Within BEEF-vdW, a Ti3MoRu2(101) slab (P4/mmm, tetragonal) (thickness t = 11.6 Å) (remark: doubtful: it includes the strain energy of another functional's geometry) is found to have an E_surf of 2.69 J m-2.
Within DFT-r2SCAN, a ScPdSi(001) slab (Pnma, orthorhombic) (thickness t = 14.9 Å) is found to have an E_surf of 1.88 J m-2.
Within DFT-PBEsol, a Hf2ZrMo3N6(10-10) slab (P-62m, hexagonal) (thickness t = 8.8 Å) is found to have an E_surf of 2.39 J m-2.
a Nb2MnPd(110) slab (P4/mmm, tetragonal) (thickness t = 4.1 Å) was studied in DFT-r2SCAN, where its E_surf equals 2.20 J m-2.
a Co5CuGa4(110) slab (P4/mmm, tetragonal) (thickness t = 8.0 Å) was studied in HSE12s (remark: doubtful: it includes the strain energy of another functional's geometry), where its E_surf equals 0.20 J m-2.
an Y2LuScO6(11-20) slab (P-6m2, hexagonal) (thickness t = 5.4 Å) was studied in DFT-r2SCAN, where its E_surf equals 1.48 J m-2.
Within DFT-r2SCAN, a ScCu4P2(11-20) slab (R-3m, rhombohedral) (thickness t = 5.9 Å) is found to have an E_surf of 1.28 J m-2.
Within DFT-PBEsol, an In2Ga2PSb3(11-20) slab (P3m1, trigonal) (thickness t = 4.3 Å) is found to have an E_surf of 0.40 J m-2.
a Co3PtNi3(0001) slab (P63/m, hexagonal) (thickness t = 10.2 Å) was studied in EAM (force field), where its E_surf equals 2.11 J m-2.
a HgZn4SeTe4(11-20) slab (R3m, rhombohedral) (thickness t = 4.3 Å) was studied in r²SCAN+SOC (remark: doubtful: it includes the strain energy of another functional's geometry), where its E_surf equals 0.20 J m-2.
a LaZnPO(100) slab (P4/nmm, tetragonal) (thickness t = 6.0 Å) was studied in DFT-PBEsol, where its E_surf equals 1.06 J m-2.
a Co5NiGa6(010) slab (Cmmm, orthorhombic) (thickness t = 12.0 Å) was studied in WC (remark: doubtful: it includes the strain energy of another functional's geometry), where its E_surf equals 1.56 J m-2.
Within DFT-PBEsol, an AgInBi(001) slab (Immm, orthorhombic) (thickness t = 5.9 Å) is found to have an E_surf of 0.79 J m-2.
a Be2HgZn3S6(100) slab (C2, monoclinic) (thickness t = 16.7 Å) was studied in DFT-PBEsol, where its E_surf equals 0.57 J m-2.
Within DFT-HSE06, a BaCaFeN2(010) slab (C2/m, monoclinic) (thickness t = 9.9 Å) (remark: not the ground state; doubtful: it includes the strain energy of another functional's geometry) is found to have an E_surf of 0.66 J m-2.
Within DFT-PBEsol, a ScTiNi(001) slab (Pnma, orthorhombic) (thickness t = 7.3 Å) is found to have an E_surf of 1.96 J m-2.
a Cd2SnGeAs4(100) slab (I-42m, tetragonal) (thickness t = 11.8 Å) was studied in DFT-r2SCAN, where its E_surf equals 0.67 J m-2.
Within DFT-PBEsol, a Zr3PtN(110) slab (Cmcm, orthorhombic) (thickness t = 12.8 Å) is found to have an E_surf of 2.19 J m-2.
a Ta4Mo3(0001) slab (R-3m, rhombohedral) (thickness t = 6.5 Å) was studied in optB88-vdW (remark: doubtful: it includes the strain energy of another functional's geometry), where its E_surf equals 3.06 J m-2.
Within optB88-vdW, a Sc5Sb4S(001) slab (I4/mmm, tetragonal) (thickness t = 14.2 Å) (remark: doubtful: it includes the strain energy of another functional's geometry) is found to have an E_surf of 0.72 J m-2.
a Ca2LaGa6(10-10) slab (P6/mmm, hexagonal) (thickness t = 12.7 Å) was studied in DFT-PBEsol, where its E_surf equals 1.21 J m-2.
The (100) surface of MgCdS2 (P-4m2) (6.1 Å film) was studied in MACE-MPA-0 (machine-learned potential), where its E_surf equals 0.48 J m-2.
Within DFT-r2SCAN, the (100) surface of La2NiGaSi2 (Imm2) (4.1 Å film) is found to have an E_surf of 1.25 J m-2.
Within DFT (LDA), the (11-20) surface of Mg2Ag3In (P-3m1) (9.4 Å film) (remark: doubtful: it includes the strain energy of another functional's geometry) is found to have an E_surf of 0.96 J m-2.